Computed values

PBEsol predicts that BiInAu₂Ni (P3m1) has an energy of formation of 0.07 eV per atom.

PBEsol gives Sc5SbTe4 (Immm) an energy of formation of -1.14 eV per atom.

LDA predicts that InTeS (P2₁/c) (remark: doubtful: it includes the strain energy of another functional's geometry) has an energy of formation of -0.46 eV per atom.

HSE06 gives Hg₄Mg₃Se₇ (R3m) an energy of formation of -0.78 eV per atom.